Computed values

crystal, system, method, bond length from Cd to the ligand's carboxyl O [Å], shortest bond length from Cd to the ligand's alcohol OH [Å], longest bond length from Cd to the ligand's alcohol OH [Å], bond length from Cd to hydroxide [Å], shortest bond length from Cd to water [Å], longest bond length from Cd to water [Å]
aqueous [Cd(C4H4O6)(OH)(H2O)2]⁻, "distorted octahedral, singlet, ligand bound by 2 alcohol OH and 1 carboxyl O, protonated at coordinated alcohol O ×2; ligand, in any protonation state: L-tartrate", B3LYP-D4/C-PCM with no outer waters, 2.323, 2.425, 2.561, 2.142, 2.378, 2.383